{"formula": "NH2/NH-terminated amorphous Si3N4 (4.3 NH2/nm², 4.3 NH/nm²)", "case": "reaction N-H* + MoO2Cl2 → N-MoO2Cl* + HCl at a full inhibitor layer of phenol (bound by phenol → C6H5O* + H*; 1.7 per nm²), A = 1.16 nm², P = 10 Pa", "xc": "transition-state theory on optB88-vdW//r2SCAN+rVV10", "remark": "not checked against measurements; its edge-sharing tetrahedra may be unusually reactive; one patch of a glass that a learned potential made; the slab has a lower form; with estimated vibrations", "log10 of the net rate per site in s⁻¹ at 250 °C, for this reaction in the absence of competing ones": 1.0, "log10 of the net rate per site in s⁻¹ at 400 °C, for this reaction in the absence of competing ones": 1.1, "log10 of the net rate per site in s⁻¹ at 550 °C, for this reaction in the absence of competing ones": 0.9}
{"formula": "methylated amorphous SiO2 (a model of SiOCH), with 2.8 Si-CH3 and 1.4 OH per nm²", "case": "reaction OH* + PhPO3H2 → C6H6O3P* + H2O (PhPO3H2 = phenylphosphonic acid), 1.45 nm² cell, gas at 10 Pa", "xc": "transition-state theory on r2SCAN+rVV10", "remark": "this method missed its lab check on sticking probabilities; one patch of a glass that a learned potential made; the slab may have a lower form", "log10 of the net rate per site in s⁻¹ at 150 °C, for this reaction in the absence of competing ones": -9.0, "log10 of the net rate per site in s⁻¹ at 250 °C, for this reaction in the absence of competing ones": -6.8, "log10 of the net rate per site in s⁻¹ at 350 °C, for this reaction in the absence of competing ones": -6.1, "log10 of the net rate per site in s⁻¹ at 450 °C, for this reaction in the absence of competing ones": -5.5}